| formula | space group | functional | remark | result |
|---|---|---|---|---|
| Ta4CrFe3 | #139 | GAM | doubtful: it includes the strain energy of another functional's geometry | E_f 0.09 eV per atom |
| NaIrS2 | P-3m1 | DFT-PBEsol | - | hole conductivity effective mass (directional harmonic mean) 0.887 m_0; isotropic shear modulus μ (Hill approximation) 40.33 GPa; aggregate Young's modulus Y (VRH) 103.2 GPa; elastic modulus C11 178.9 GPa; elastic modulus C12 62.44 GPa |